Formula; Symmetry; Case; Functional; Remark; Highest phonon energy ħω_max [meV]
Rh4Sc5Si10; #127; -; PBEsol; -; 62
DyNi4As2; P42/mnm; -; r2SCAN; -; 35
SnZnSc; #194; -; r2SCAN; -; 30
GaPt2Ca2; #15; -; r2SCAN; -; 30
CaGa4; C2/m; -; r2SCAN; -; 32
SnHf; #198; -; PBEsol + SOC; -; 24
VSiAs; #129; -; r2SCAN; -; 67
Au4ZrMg2Y; #123; -; PBEsol + SOC; -; 31
CuCa2; #62; -; r2SCAN; -; 24
Bi4Sc5Se; #139; -; r2SCAN; -; 30
Zr3Al4C6; R-3m; -; r2SCAN; -; 100
Sn2Rh2La; #129; -; PBEsol + SOC; -; 29
Sr2AgAl3; Cm; -; r2SCAN; -; 37
WTa; #8; -; PBEsol + SOC; -; 26
La2Cu2In; P4/mbm; -; r2SCAN; -; 20
Nb6AlTe; Pm-3; -; PBEsol + SOC; -; 37
Sc3Mg4Al; Immm; -; r2SCAN; -; 38
1T-HfSe2; P-3m1; electrons; PBEsol on HSE06 bands + SOC; The power factor isn't converged with the carriers' mesh of wavevectors; 27
L10 PdZn; P4/mmm; -; r2SCAN; -; 28
Ti5Ga2N3; #166; -; r2SCAN; -; 76
In5RhLa; #123; -; r2SCAN; -; 23
YNiC; P42/mmc; -; r2SCAN; -; 110
TaGe; #198; -; r2SCAN; -; 35
L12 LaSn3; Pm-3m; -; r2SCAN; -; 18
α-quartz SiO2; P3221; holes; PBEsol on HSE06 bands + SOC; At their thermal speed the carriers would travel less than 0.5 nm between collisions, so transport in bands, which the calculation assumes, doesn't hold; 155
CaCoIrSi2; I-4m2; -; PBEsol + SOC; -; 56
α-AuTi; -; -; PBEsol + SOC; -; 36
IrBa2O3; #71; -; PBEsol + SOC; -; 100
Dy3SnC; Pm-3m; -; r2SCAN; -; 65
ordered W0.875Mo0.125; #229; -; r2SCAN; -; 31
AlIr2TaCa; #119; -; PBEsol + SOC; -; 43
Rh2As; #225; -; r2SCAN; -; 33